DFT results

[PBEsol] trigonal F₆PtZn [P-31c, trigonal]: electron band mass = 1.57 m_e